First-principles data

crystal; space group; case; method; result
Ca₃GeI₂; C2/m, No. 12; (101̄)-oriented surface, slab: large; the study of adsorption in HSE06+D4 (starting from r2SCAN+rVV10's structures); CO adsorption energy (HSE06+D4) -0.78 eV
VS; P63/mmc; -; HSE; theoretical smallest direct band-gap energy Eg,dir 2.76 eV
CaLa₂Pd₂; R3̄, No. 148; -; r²SCAN; ΔHf -0.7 eV/atom
RbCuHfS₃; Cmcm, No. 63; -; r²SCAN; "density 5.23 g/cc; decomposition energy ΔEd (compound minus competing phases) -97 meV/atom; E_coh 4.79 eV/atom"